Q: What does WC give for Ga2S2Te [I41md] (remark: doubtful: it includes the strain energy of another functional's geometry)?
A: The enthalpy of mixing ΔH_mix from the I41md end members Ga2S3 and Ga2Te3 is -40.20 meV/atom.